DFT results

ordered Al0.5In0.5 (P4/mmm), ε_[001] = +1.5%, uniaxial
functional: GGA-PBE
mean lateral strain ε_lat: -0.625 %

lithium zinc antimonide LiZnSb (P63mc), ε_[010] = +1.2%, uniaxial
functional: LDA
mean lateral strain ε_lat: -0.327 %

HfN (P63/mmc), -0.8% uniaxial strain along [0001]
functional: GGA-PBE
mean lateral strain ε_lat: 0.148 %

ordered GaSe0.75S0.25 (P3m1), ε_[1-100] = -1%, uniaxial
functional: PBE+D3(BJ)
mean lateral strain ε_lat: 0.250 %

ScBiMn2O6 (R3), +1.2% uniaxial strain along [0001]
functional: GGA-PBEsol
mean lateral strain ε_lat: -0.296 %

Cd7S4Te4Zn (R3m), ε_[0001] = +2%, uniaxial
functional: GGA-PBEsol
mean lateral strain ε_lat: -0.636 %

L11 NiCu (R-3m), -1.5% uniaxial strain along [0001]
functional: GGA-PBEsol
mean lateral strain ε_lat: 0.384 %

MgFBr (P63/mmc), +1.2% uniaxial strain along [1-100]
functional: r²SCAN
mean lateral strain ε_lat: -0.558 %

ordered Cd0.25Zn0.75S (P3m1), ε_[0001] = +2.4%, uniaxial
functional: GGA-PBE
mean lateral strain ε_lat: -0.611 %

barium manganese antimonide BaMn2Sb2 (I4/mmm), ε_[110] = -2.4%, uniaxial
functional: GGA-PBEsol
remark: not the ground state
mean lateral strain ε_lat: 1.045 %

PdHgPb4 (I422), -1% uniaxial strain along [001]
functional: r²SCAN
mean lateral strain ε_lat: 0.419 %

yttrium nickel silicide YNi2Si2 (I4/mmm), ε_[001] = -2%, uniaxial
functional: GGA-PBEsol
mean lateral strain ε_lat: 0.685 %

hafnium cobalt nickel silicide HfCoNiSi2 (I-4m2), ε_[001] = +1.5%, uniaxial
functional: GGA-PBE
mean lateral strain ε_lat: -0.546 %

scandium iron carbide Sc2Fe17C3 (R-3m), ε_[0001] = -1.2%, uniaxial
functional: GGA-PBEsol
mean lateral strain ε_lat: 0.250 %

indium gallium aluminum antimonide InGaAlSb3 (P3m1), ε_[1-100] = +2.25%, uniaxial
functional: GGA-PBEsol
mean lateral strain ε_lat: -0.579 %

Ru5Ir (P-6m2), +1.6% uniaxial strain along [1-100]
functional: GGA-PBEsol
mean lateral strain ε_lat: -0.358 %